First-principles data

TaTiCo3Ru3 [Pm] was studied in SevenNet-0 (machine-learned potential), where its isotropic aggregate V_S equals 2.015 km/s and its Debye temperature from elastic constants equals 286.9 K.